Simulation summary

## NbSi [P2₁3], neutral H interstitial, 32-atom cell, Si-rich growth conditions
hybrid DFT (HSE06) results
remark: doubtful: it includes the strain energy of another functional's geometry
defect formation enthalpy ΔHf: -0.3 eV

## AlGa₂InO₆(001) surface [C2/c], 5.2 Å slab
DFT (PBEsol) results
ionisation energy: 7.0 eV

## Al₄Ni₄CoTi(010) surface [Cm], 6.1 Å slab
vdW-DF2 results
mean density of states in a window of roughly ±0.2 eV centred on EF: 0.676 states/eV per atom

## Hg₅S₂Te₃ [I4̄m2], I atom occupying a S lattice site, 1 in every 10 substituted
DFT (LDA) results
remark: doubtful: it includes the strain energy of another functional's geometry
energy of substitution: 0.0 eV

## GaRhSr₂(112̄0) surface [R3m], 10.7 Å slab
MACE-MPA-0 (machine-learned potential) results
E_surf: 0.5 J/m2

## NiAs-type TiSe, Mn atom occupying a Ti lattice site, 1 in every 18 substituted
hybrid DFT (HSE06) results
remark: doubtful
net spin magnetisation per cell: 8.795 μ_B
maximum spin magnetic moment on a single atom: 4.321 μ_B

## AuNaCs₂F₆ [I4/mmm], S atom occupying a F lattice site (6-fold site), 1 in every 18 substituted
DFT (PBEsol) results
computed width of the largest electronic gap close to EF: 1.734 eV
computed E_LUMO − E_HOMO: 0.131 eV

## AlCo₂Ta(110) surface [Fm3̄m], 4.2 Å slab
hybrid DFT (HSE06) results
magnetization M: 0.5 μ_B/atom

## Ta4SiSe8 [F-43m], Bi substituting for Si, 1 in 4
DFT (LDA) results
mean density of states in a window of roughly ±0.4 eV centred on EF: 0.539 states/eV per atom

## Ti7Ni6 [R-3m], (10-11) surface, 12.3 Å film
HISS results
mean density of states in a window of roughly ±0.2 eV centred on EF: 0.708 states/eV per atom

## NaAlI4 [I-4], (100) surface, 14.3 Å film
hybrid DFT (HSE06) results
computed Eg: 4.8 eV

## Pb₃GeSe₄ [Pm]
rVV10 results
compression modulus: 27 GPa

## In2Al2PAs3 [P3m1], neutral As-on-In antisite (site 2 of 2), 32-atom cell, from the pure elements
BLYP results
remark: doubtful: it includes the strain energy of another functional's geometry
defect formation enthalpy ΔHf: 1.4 eV

## Zn₄KP₃ [R3̄m], Cu atom occupying a Zn lattice site (4-fold site), 1 in every 16 substituted
hybrid DFT (HSE06) results
remark: doubtful: it includes the strain energy of another functional's geometry
energy of substitution: 0.7 eV

## SnCu₄Sb [F4̄3m], neutral vacant Sn site, cell size N_atoms = 24
DFT (r2SCAN) results
mean outward relaxation of the nearest neighbours around the defect: -0.102 Å
maximum host-atom displacement: 0.492 Å

## MoHfCN [P31m], Cr atom occupying a Mo lattice site (6-fold site), 11.1% Cr doping
DFT (r2SCAN) results
cell length a: 5.275 Å
c-axis length: 5.881 Å
mean dopant-site bond length (CN = 6): 2.086 Å
volume change per atom: -0.950 %

## InN [F4̄3m], Y atom occupying an In lattice site, 1 in every 16 substituted
B3LYP results
computed width of the largest electronic gap close to EF: 1.216 eV
computed E_LUMO − E_HOMO: 1.216 eV
experiment: undoped InN (zincblende, F-43m): band gap = 0.61 eV (direct)

## La₂AsSb(112̄0) surface [P6₃/mmc], 8.8 Å slab
WC results
ionisation energy: 3.1 eV

## PtCoF₆ [R3̄]
DFT (r2SCAN) results
magnetization M: 0.4 μ_B/atom

## Pd₃Cu₂O₈ [Imm2]
MACE-MPA-0 (machine-learned potential) results
remark: doubtful: the cell and its end members may not have kept one structure
mixing enthalpy with respect to F4̄3m Cu₅O₈ and F4̄3m Pd₅O₈: -6.983 meV/atom

## Co3PdNi2 [P-6m2], (11-20) surface, 6.3 Å film
hybrid DFT (HSE06) results
magnetization M: 1.4 μ_B/atom

## In9GaSnPb [Pmm2]
PET-OMAD-S (machine-learned potential) results
remark: doubtful: it relaxed to a cell whose proportions differ from the given one's by over 8%
compression modulus: 42 GPa

## GaY₈Se₄S₃ [R3̄m], I atom occupying a Se lattice site (site 2 of 2), 1 in every 8 substituted
DFT (PBEsol) results
energy of substitution: 1.9 eV

## tetragonal YC2 [I4/mmm], Cl substituting for C, 1 in 16
DFT (r2SCAN) results
cell length a: 3.740 Å
c-axis length: 6.244 Å
mean distance between the dopant and the closest atom: 1.867 Å
volume change per atom: 4.450 %

## As₂Te₃ [P1̄], S atom occupying an As lattice site, 1 in every 14 substituted
HSE06+D3(BJ) results
remark: doubtful: it includes the strain energy of another functional's geometry
energy of substitution: 0.8 eV

## In₅AsP₃Sb [P1]
hybrid DFT (HSE06) results
computed Eg: 0.9 eV

## LiO2Cl [P42/ncm], sheet, 3 layers
rev-vdW-DF2 results
harmonic average of the effective mass of holes over crystal directions: 3.084 m_e

## Zr3Al2O [P4132], (001) surface, 5.5 Å film
DFT (r2SCAN) results
ionisation energy: 3.4 eV

## Zn₂Cd₃MgS₆, (10-10) film, film thickness ca. 12 Å, Miller–Bravais indices {11-20} in the hexagonal parent, Te substitution at the outermost S positions
DFT (PBEsol) results
mean nearest-neighbor separation: 2.387 Å
thickness between the outermost atoms: 11.38 Å
first-neighbor distance from a substitutional site to the film's host atoms: 2.555 Å

## Ga5Al2P7 [R3m], neutral P-on-Ga antisite (site 4 of 5), 42-atom cell
DFT (PBEsol) results
computed width of the largest electronic gap close to EF: 0.604 eV
computed E_LUMO − E_HOMO: 0.123 eV

## Ni₂Pd₃Co₂ [R3m]
DFT (r2SCAN) results
magnetization M: 1.0 μ_B/atom

## ZnGeO3 [Pnma]
GW (G₀W₀@r2SCAN) results
computed Eg: 4.2 eV